antipolar Pbca-HfO$_2$ with 3.12% of the host cations replaced by calcium and 3.12% by tungsten, no applied stress, one SQS realization with cell contents Hf$_{30}$CaWO$_{64}$ | HSE06 on r2SCAN+rVV10 geometries (remark: not checked against measurements) | energy above the polar orthorhombic phase (Pca2_1): -13.0 meV per formula unit
La/Sc co-doped ZrO$_2$ (6.25/6.25 cat.%, antipolar o-phase, Pbca) with 3.12% of its O sites vacant for charge balance, no applied stress, one SQS realization with cell contents Zr$_{28}$La$_2$Sc$_2$O$_{62}$ | r2SCAN+rVV10 (remark: not checked against measurements; a more distorted form of the stress-free polar phase is lower) | energy above the polar orthorhombic phase (Pca2_1): -7.8 meV per formula unit
La/Y co-doped HfO$_2$ (3.12/3.12 cat.%, antipolar o-phase, Pbca) with 1.56% of its O sites vacant for charge balance, no applied stress, one SQS realization with cell contents Hf$_{30}$LaYO$_{63}$ | HSE06 on r2SCAN+rVV10 geometries (remark: not checked against measurements) | energy above the polar orthorhombic phase (Pca2_1): -12.5 meV per formula unit
co-substituted orthorhombic HfO$_2$ (space group Pbcn, No. 60) with 3.12% Al occupancy of the cation sites and 1.56% H occupancy of the anion sites, no applied stress, one SQS realization with cell contents Hf$_{31}$AlO$_{63}$H | r2SCAN meta-GGA (remark: not checked against measurements) | energy above the polar orthorhombic phase (Pca2_1): 17.5 meV per formula unit
monoclinic (P21/c) Hf0.75Zr0.25O2 with Y on 12.5% of the cation sites and compensating vacancies on 3.12% of the O sites, stress-free, one quasi-random Hf21Zr7Y4O62 cell | r2SCAN+rVV10 (remark: not checked against measurements) | energy above the polar orthorhombic phase (Pca2_1): -16.3 meV per formula unit
Ag-doped monoclinic Hf$_{0.5}$Zr$_{0.5}$O$_2$ (P21/c) with Ag on 6.25% of cation sites and charge-compensating vacancies on 4.69% of O sites, no applied stress, one SQS realization with cell contents Hf$_{15}$Zr$_{15}$Ag$_2$O$_{61}$ | HSE06 on r2SCAN+rVV10 geometries (remark: not checked against measurements) | energy above the polar orthorhombic phase (Pca2_1): -55.7 meV per formula unit
antipolar Pbca-HfO$_2$ with 3.12% of the host cations replaced by yttrium and 3.12% by vanadium, no applied stress, one SQS realization with cell contents Hf$_{30}$YVO$_{64}$ | r2SCAN meta-GGA (remark: not checked against measurements) | energy above the polar orthorhombic phase (Pca2_1): -8.4 meV per formula unit
co-substituted orthorhombic Hf$_{0.5}$Zr$_{0.5}$O$_2$ (space group Pbcn, No. 60) with 6.25% Sc occupancy of the cation sites and 3.12% Cl occupancy of the anion sites, no applied stress, one SQS realization with cell contents Hf$_{15}$Zr$_{15}$Sc$_2$O$_{62}$Cl$_2$ | HSE06 on r2SCAN+rVV10 geometries (remark: not checked against measurements) | energy above the polar orthorhombic phase (Pca2_1): -11.4 meV per formula unit
antipolar Pbca-ZrO$_2$ with 6.25% of the host cations replaced by scandium and 6.25% by vanadium, no applied stress, one SQS realization with cell contents Zr$_{28}$Sc$_2$V$_2$O$_{64}$ | r2SCAN meta-GGA (remark: not checked against measurements) | energy above the polar orthorhombic phase (Pca2_1): 14.6 meV per formula unit
m-phase ZrO$_2$ (P21/c) containing calcium at 6.25% and niobium at 12.5% of all cations, no applied stress, one SQS realization with cell contents Zr$_{26}$Nb$_4$Ca$_2$O$_{64}$ | HSE06 on r2SCAN+rVV10 geometries (remark: not checked against measurements) | energy above the polar orthorhombic phase (Pca2_1): -72.8 meV per formula unit
Cr-doped monoclinic Hf$_{0.5}$Zr$_{0.5}$O$_2$ (P21/c) with Cr on 18.8% of cation sites and charge-compensating vacancies on 4.69% of O sites, no applied stress, one SQS realization with cell contents Hf$_{13}$Zr$_{13}$Cr$_6$O$_{61}$ | DFT (PBEsol) (remark: not checked against measurements) | energy above the polar orthorhombic phase (Pca2_1): -36.8 meV per formula unit
Ge+Sn co-substituted ZrO$_2$ with the tetragonal P42/nmc structure (cation-site fractions: 3.12% Ge, 3.12% Sn), no applied stress, one SQS realization with cell contents Zr$_{30}$GeSnO$_{64}$ | HSE06 on r2SCAN+rVV10 geometries (remark: the same calculation in r2SCAN+rVV10 missed its lab check) | energy above the polar orthorhombic phase (Pca2_1): 2.7 meV per formula unit